Simulation summary

Cs2RbRhCl6 (#225) | r²SCAN+rVV10 | mean Bader basin volume (Cs) 40.2 Å³ | mean Bader basin volume (Rb) 24.5 Å³ | mean Bader basin volume (Rh) 13.0 Å³ | mean Bader basin volume (Cl) 31.6 Å³
LiMn(AsO4)(CO3) (#4) | r²SCAN+U | mean Bader basin volume (Li) 3.4 Å³ | mean Bader basin volume (Mn) 6.9 Å³ | mean Bader basin volume (C) 3.4 Å³ | mean Bader basin volume (As) 7.7 Å³ | mean Bader basin volume (O) 16.3 Å³
Sr2LaCoMnO7 (#8) | r²SCAN+U | quadrupole coupling size (Co) 121 MHz | highest NQR line (Co) 25.8 MHz
KPbPtBr6 (#1) | r²SCAN+rVV10 | sizes of spin moments (with spin-orbit coupling, Pt) 0.47 μB